Calculated properties

Within DFT-r2SCAN, the (101) surface of As1 Hg1 P1 in P41212, tetragonal is found to have a specific surface energy of 0.45 J/m². Within DFT-r2SCAN, Ca2 N2 Ni1 in I4/mmm, tetragonal is found to have a formation enthalpy of -0.85 eV atom⁻¹. Cu3AuO2 in R-3m (temperature: 300) was studied in r²SCAN+U, where its maximum directional κL at 300 K from the r2SCAN+U phonon Boltzmann transport equation equals 3.01 W/m·K, its orientation-averaged κph at 300 K with all elements monoisotopic (Boltzmann transport, r2SCAN with a Hubbard U correction) equals 2.71 W/m·K, its four-phonon contribution to the total scattering rate of heat-carrying phonons at 300 K (BTE, r2SCAN+U) equals 27.2 %, its thermal-conductivity-weighted median phonon mean free path Λ50 at 300 K (Boltzmann transport, r2SCAN with Hubbard U) equals 5.1 nm, its κph,a (300 K, r2SCAN+U BTE) equals 3.01 W/m·K and its lattice contribution to the thermal conductivity along b at 300 K (Peierls–Boltzmann equation, r2SCAN with a Hubbard U correction) equals 3.01 W/m·K. Within DFT-r2SCAN, Al1 Mg2 Si2 in P-3m1, trigonal is found to have a magnetic moment of 0.00 Bohr magnetons per atom. Within DFT-r2SCAN, As1 Cu1 Ge1 Se1 in R3m, rhombohedral is found to have a cell volume per atom of 21.7 Å³ per atom. Ba1 Mg2 P4 Sr1 Zn2 in P-3m1, trigonal was studied in r²SCAN+rVV10, where its formation enthalpy equals -0.98 eV atom⁻¹. O3 Ti1 Y1 in P-1, triclinic was studied in r²SCAN+U, where its crystallographic density Dx equals 4.74 g/cc and its energy relative to the most stable decomposition products equals 68 meV/atom. O11 Ti4 V2 in P-1, triclinic was studied in r²SCAN+U, where its formation enthalpy equals -3.06 eV atom⁻¹. scheelite LiYF4 (temperature: 100) was studied in DFT-HSE06, where its lattice thermal conductivity along the most conductive direction at 100 K from the Boltzmann transport equation with HSE06 equals 32.22 W/m·K, its average isotopically pure lattice thermal conductivity at 100 K (BTE, HSE06) equals 28.27 W/m·K, its HSE06-BTE ratio of four-phonon to total scattering for heat-conducting modes at T = 100 K equals 1.4 %, its mean free path above which phonons carry half of the heat at 100 K (Boltzmann transport, HSE06) equals 263.6 nm, its lattice thermal conductivity along the a axis at 100 K from the Boltzmann transport equation with HSE06 equals 26.23 W/m·K and its lattice contribution to the thermal conductivity along b at 100 K (Boltzmann transport, HSE06 hybrid functional) equals 26.23 W/m·K. Within DFT-r2SCAN, Al4 H3 Li1 O8 in Cm, monoclinic is found to have a cell volume per atom of 7.8 Å³ per atom. Within DFT-r2SCAN, Ni3TeO6 in Ia-3 is found to have a crystallographic density Dx of 6.22 g/cc, an energy relative to the most stable decomposition products of 37 meV/atom and an atomisation energy per atom of 4.47 eV atom⁻¹. Within ensemble Monte Carlo (on r²SCAN's valleys corrected by HSE06, with an input set by hand), chalcopyrite In0.5Ga0.5P (bands: hse06, direction: fastest, kelvin: 300, field: 100, length: 50, height: 0.17) (remark: with an input chosen by hand) is found to have an electron peak velocity v_peak of 1.27 10⁷ cm/s, a field E at which electron vd reaches 90% of v_max of 5.6 kV/cm, an electron velocity roll-off from the peak field Ep to 2E_p of 14 %, an electron drift velocity at 100 kV/cm of 0.97 10⁷ cm/s, an ensemble-averaged electron energy at a field strength of 100 kV/cm of 0.367 eV and an electron v_avg from x = 0 to 50 nm under an applied field of 100 kV/cm of 2.12 10⁷ cm/s. The (02-21) surface of As3 Bi1 Cu3 La3 in R3c, rhombohedral was studied in DFT-r2SCAN (remark: may be polar), where its specific surface energy equals 0.91 J/m². Within DFT-r2SCAN, Ag1 K3 O1 in Pm-3m, cubic is found to have a formation enthalpy of -0.64 eV atom⁻¹. The (120) surface of Ra1 S3 Zr1 in Pnma, orthorhombic was studied in r²SCAN+rVV10, where its specific surface energy equals 0.75 J/m². Within PBEsol, with the gap widened to HSE06's, TmAgGeTe3 in P3m1 (carriers: holes) (remark: 4f levels left out) is found to have an electronic part of the relative permittivity after widening the bandgap to that of HSE06 of 15.7 and a static relative permittivity εr with the bandgap opened to match HSE06 of 43.3.